Sc2SbAsO6 (R3m), +1.6% biaxial strain in the (10-10) plane, other dimensions held; r2SCAN-L; strain energy E_s: 3.671 meV per atom; mean in-plane normal stress in the tension-positive convention: 2.913 GPa